Computed values

r2SCAN meta-GGA gives PdSi2P3 (Imm2) a density of 3.858 g/cm³, a mean distance to the nearest neighbour of 2.260 Å, a lattice constant a of 3.547 Å, a lattice constant b of 11.31 Å, a lattice constant c of 5.483 Å and a mean distance from the Pd site to its 4 nearest neighbours of 2.343 Å.

r2SCAN meta-GGA predicts that Li2La4Pd3Pt3 (I4/mmm) has a density of 9.645 g/cm³, a mean distance to the nearest neighbour of 2.918 Å, a lattice constant a of 5.014 Å, a lattice constant c of 20.19 Å and a mean distance from the Li site to its 14 nearest neighbours of 3.093 Å.

HSE06 hybrid DFT predicts that In5GaAl2O12 (P1) has a density of 6.478 g/cm³, a mean distance to the nearest neighbour of 1.968 Å, a lattice constant a of 6.083 Å, a lattice constant b of 6.109 Å, a lattice constant c of 6.142 Å and a mean distance from In to its 6 nearest neighbours of 2.173 Å.

r2SCAN meta-GGA gives Cu2Sn3 (P-3m1) a density of 7.612 g/cm³, a mean distance to the nearest neighbour of 2.685 Å, a lattice constant a of 4.314 Å, a lattice constant c of 6.539 Å and a mean distance from the Sn site to its first shell of neighbours of 3.051 Å.

HSE06 hybrid DFT predicts that MgHfO3 (R-3) has a density of 7.250 g/cm³, a mean distance to the nearest neighbour of 2.036 Å, a lattice constant a of 5.308 Å, a lattice constant c of 14.12 Å and a mean distance from Hf to its 6 nearest neighbours of 2.096 Å.

r2SCAN meta-GGA gives Tl2CdSnTe3Se (Cm) a density of 7.462 g/cm³, a mean distance to the nearest neighbour of 2.924 Å, a lattice constant a of 8.753 Å, a lattice constant b of 12.59 Å, a lattice constant c of 6.211 Å and a β of the conventional cell of 134.2 °.

r2SCAN meta-GGA gives LiCuS (P-6m2) a density of 3.666 g/cm³, a mean distance to the nearest neighbour of 2.426 Å, a lattice constant a of 3.816 Å, a lattice constant c of 3.684 Å and a mean distance from the Li site to its 12 nearest neighbours of 2.872 Å.

r2SCAN+D3(BJ) gives Lu2IClBr4 (P1) a density of 5.017 g/cm³, a mean distance to the nearest neighbour of 2.710 Å, a lattice constant a of 6.840 Å, a lattice constant b of 6.952 Å, a lattice constant c of 6.991 Å and a mean distance from the Lu site to its 6 nearest neighbours of 2.754 Å.

r2SCAN meta-GGA gives WAl (P4/nmm) a density of 11.40 g/cm³, a mean distance to the nearest neighbour of 2.693 Å, a lattice constant a of 3.248 Å, a lattice constant c of 5.821 Å and a mean distance from the Al site to its 14 nearest neighbours of 2.903 Å.

r2SCAN meta-GGA gives Mo4SiC2P (P-6m2) a density of 7.607 g/cm³, a mean distance to the nearest neighbour of 2.246 Å, a lattice constant a of 3.150 Å, a lattice constant c of 11.86 Å and a mean distance from the Mo site to its 3 nearest neighbours of 2.137 Å.

r2SCAN meta-GGA predicts that K4AuICl2 (P2/m) has a density of 3.194 g/cm³, a mean distance to the nearest neighbour of 3.232 Å, a lattice constant a of 8.021 Å, a lattice constant b of 4.635 Å, a lattice constant c of 8.161 Å and a β of the conventional cell of 109.2 °.

GGA-PBEsol predicts that LaCeY6Ag4 (I4/mmm) has a density of 6.744 g/cm³, a mean distance to the nearest neighbour of 3.161 Å, a lattice constant a of 5.042 Å, a lattice constant c of 24.10 Å, a mean distance from La to its 12 nearest neighbours of 3.523 Å and a mean distance from Ce to its 12 nearest neighbours of 3.523 Å.

r2SCAN meta-GGA gives Pb3GeS4 (Amm2) a density of 6.816 g/cm³, a mean distance to the nearest neighbour of 2.605 Å, a lattice constant a of 8.358 Å, a lattice constant b of 4.088 Å, a lattice constant c of 11.73 Å and a mean distance from the Ge site to its first shell of neighbours of 2.327 Å.

r2SCAN meta-GGA gives La2Pd4PtAu3Ag2 (Pm) a density of 12.31 g/cm³, a mean distance to the nearest neighbour of 2.855 Å, a lattice constant a of 5.455 Å, a lattice constant b of 5.485 Å, a lattice constant c of 7.690 Å and a β of the conventional cell of 90.26 °.

r2SCAN meta-GGA predicts that NbCo4Al (F-43m) (+1.5% [001] uniaxial strain) has a density of 8.251 g/cm³, a mean distance to the nearest neighbour of 2.431 Å, a shortest distance from Co to its first shell of neighbours of 2.287 Å, a longest distance from Co to its first shell of neighbours of 2.359 Å and a mean transverse strain of -0.509 %.

HSE06 hybrid DFT predicts that BaSr2Sb2 (P-3m1) has a density of 4.315 g/cm³.

HSE06 hybrid DFT gives Tl2HfBr6 (C2/m) a density of 5.575 g/cm³, a mean distance to the nearest neighbour of 2.797 Å, a lattice constant a of 13.14 Å, a lattice constant b of 7.580 Å, a lattice constant c of 7.795 Å and a β of the conventional cell of 125.1 °.

r2SCAN meta-GGA gives Cs2SF4Cl2 (I4/m) a density of 2.936 g/cm³, a mean distance to the nearest neighbour of 2.221 Å, a lattice constant a of 7.204 Å, a lattice constant c of 9.696 Å and a mean distance from the S site to its 4 nearest neighbours of 1.823 Å.

r2SCAN+rVV10 predicts that SrPb2O2F2 (C2/m) has a density of 7.154 g/cm³, a mean distance to the nearest neighbour of 2.324 Å, a lattice constant a of 13.02 Å, a lattice constant b of 3.637 Å, a lattice constant c of 6.273 Å and a β of the conventional cell of 116.6 °.

r2SCAN meta-GGA predicts that Mg2SiO4 (Imma) has a density of 3.476 g/cm³, a mean distance to the nearest neighbour of 1.840 Å, a lattice constant a of 5.637 Å, a lattice constant b of 5.769 Å, a lattice constant c of 8.268 Å and a mean distance from the Si site to its 6 nearest neighbours of 1.828 Å. As measured, Mg2SiO4 (orthorhombic, Pnma) has a density of 3.21 g/cm³ (298 K).

GGA-PBEsol gives ordered In0.5Ga0.5S (C2) a density of 3.987 g/cm³, a mean distance to the nearest neighbour of 2.444 Å, a lattice constant a of 10.66 Å, a lattice constant b of 5.936 Å, a lattice constant c of 7.031 Å and a β of the conventional cell of 111.4 °.

r2SCAN meta-GGA predicts that Mg6HgO7 (R-3m) has a density of 5.466 g/cm³, a mean distance to the nearest neighbour of 2.126 Å, a lattice constant a of 3.015 Å, a lattice constant c of 53.06 Å and a mean distance from the Hg site to its 6 nearest neighbours of 2.427 Å.

HSE06 hybrid DFT predicts that CdZn5STe2Se3 (Cm) has a density of 5.256 g/cm³, a mean distance to the nearest neighbour of 2.483 Å, a lattice constant a of 15.45 Å, a lattice constant b of 4.153 Å, a lattice constant c of 9.850 Å and a β of the conventional cell of 105.6 °.

r2SCAN meta-GGA gives CrAgTe4 (P2/m) (remark: not the ground state) a density of 6.487 g/cm³, a mean distance to the nearest neighbour of 2.740 Å, a lattice constant a of 5.558 Å, a lattice constant b of 4.106 Å, a lattice constant c of 7.520 Å and a β of the conventional cell of 91.25 °.

r2SCAN meta-GGA predicts that LiSbTe2 (R-3m) has a density of 5.557 g/cm³, a mean distance to the nearest neighbour of 3.051 Å, a lattice constant a of 4.325 Å, a lattice constant c of 21.24 Å and a mean distance from the Li site to its 6 nearest neighbours of 3.042 Å.

r2SCAN meta-GGA gives Pd5Hg (Cmmm) a density of 12.91 g/cm³, a mean distance to the nearest neighbour of 2.771 Å, a lattice constant a of 3.910 Å, a lattice constant b of 12.03 Å, a lattice constant c of 4.006 Å and a mean distance from the Hg site to its 12 nearest neighbours of 2.826 Å.

HSE06 hybrid DFT predicts that Ca3SeO6 (R-3) has a density of 4.037 g/cm³, a mean distance to the nearest neighbour of 1.950 Å, a lattice constant a of 5.634 Å, a lattice constant c of 13.25 Å and a mean distance from Ca to its 6 nearest neighbours of 2.388 Å.

r2SCAN meta-GGA predicts that Ga5NAs4 (I-4m2) has a density of 5.493 g/cm³, a mean distance to the nearest neighbour of 2.330 Å, a lattice constant a of 3.859 Å, a lattice constant c of 26.88 Å and a mean distance from the N site to its 4 nearest neighbours of 2.134 Å.

r2SCAN meta-GGA gives Mg4ZnCd3In4 (P-43m) a density of 5.505 g/cm³, a mean distance to the nearest neighbour of 2.796 Å, a lattice constant a of 6.614 Å, a mean distance from Zn to its 8 nearest neighbours of 2.764 Å and a mean distance from Cd to its 8 nearest neighbours of 2.899 Å.

r2SCAN meta-GGA predicts that Rb2LaBiTe3S (Pm) has a density of 5.092 g/cm³, a mean distance to the nearest neighbour of 3.122 Å, a lattice constant a of 8.046 Å, a lattice constant b of 4.524 Å, a lattice constant c of 8.792 Å and a β of the conventional cell of 107.9 °.

GGA-PBEsol predicts that MgHg2TeSSe (P21) has a density of 6.457 g/cm³, a mean distance to the nearest neighbour of 2.561 Å, a lattice constant a of 7.443 Å, a lattice constant b of 7.077 Å, a lattice constant c of 7.464 Å and a β of the conventional cell of 119.7 °.

GGA-PBEsol predicts that BeZnSi2Sb4 (I-4) has a density of 5.016 g/cm³, a mean distance to the nearest neighbour of 2.499 Å, a lattice constant a of 5.899 Å, a lattice constant c of 11.75 Å and a mean distance from Sb to its 4 nearest neighbours of 2.552 Å.